First-principles data

Q: What does HSE06 ΔSCF on r2SCAN+rVV10 geometries give for a surface F atom (bonded to Hf, and to Al of the adsorbate; 0.4 Å below the adsorbate-free surface's top heavy atom) beside reacted AlHMe2 (split into CH3Al (on F) and CH4 (with no bond to the surface)) on F-terminated m-HfO2(-111) (18.3 F nm⁻²) (areal coverage of 0.76 per square nanometer) (remark: its lab check passed, but had no case like this; the surface is metastable, as it has a lower form; other products may be lower; less sure, as electrons probably drifted into a level that the hole pulls down)?
A: The F 1s binding energy (referenced to the vacuum level of the adsorbate-free surface, calibrated to one measured line) is 693.27 eV.